Simulation summary

amorphous 1:3:2 indium-gallium-zinc oxide, Ga atom (bonded to 4 O; 3.13 Å from the defect) at an O vacancy holding two H (charge +2; as one H on metal and a hydroxyl; the missing O was bonded to 1 Ga and 3 Zn; nearest metals Zn at 1.8 Å, Zn at 1.9 Å, Ga at 2.2 Å, Zn at 2.9 Å and Ga at 3.3 Å)
functional: LAK on r2SCAN geometries
remark: such values missed their lab check; a learned potential made the glass
⁷¹Ga quadrupole coupling C_Q (eQV_zz/h): -19.9 MHz

α-cristobalite SiO₂(101) surface with 4.9 single silanol groups per nm², band of the twist of CH2 bonded to C and Ru (mixed with the rock of CH2 bonded to C and Ru; 2 modes per cell) at the reacting site after the step O-H* + Ru(EtCp)(dmpd) → O-Ru(dmpd)* + EtCpH (dmpd = 2,4-dimethylpentadienyl), 1.6 nm² supercell
functional: DFT-PBEsol
remark: such values missed their lab check in r2SCAN+rVV10; the product may have lower forms
intensity-weighted mean harmonic frequency: 820 cm-1

cubic In₂O₃, Si_In-Mo_In, charge +2, spin 1, on the In site with 6 O at a mean 2.19 Å and the In site with 6 O at a mean 2.19 Å, about C1 symmetry, nucleus: Si with 4 O at 1.68 to 1.70 Å, part of the defect, 3.38 Å from the atom with the most spin
functional: PBEsol on HSE06 geometries
Voronoi atomic spin population ρ: 0.003 electrons

sapphire (Al₂O₃), Ga_Al-C_Al, charge +3, C1 symmetry, local vibrational mode: the highest of 3
functional: HSE06 at r2SCAN's lattice
remark: its lab check passed, but had no case like this
harmonic vibrational frequency: 1461 cm-1